First-principles data

[HSE06 on r2SCAN geometries] a-InGaZnO4 (low density, 4.75 g/cc), Zn atom (neighbours O at 1.85, 1.95 and 2.01 Å; nearest metal In at 2.99 Å; 2.25 Å from the defect) at an O vacancy holding one H (charge 0; as H on metal; the missing O was bonded to 1 In, 1 Ga and 1 Zn; nearest metals In at 1.7 Å, Zn at 2.2 Å, Zn at 3.2 Å, In at 3.4 Å and Ga at 3.4 Å) (remark: not checked against measurements; a learned potential made the glass; the isotropic part lacks core polarization; this form is never the stable one in HSE06): A_iso(⁶⁷Zn) = 9.4 MHz, ⁶⁷Zn HFC tensor principal value of least magnitude = 7.7 MHz, intermediate-magnitude principal value of the ⁶⁷Zn hyperfine tensor = 8.6 MHz, principal ⁶⁷Zn HFCC (largest in magnitude) = 11.8 MHz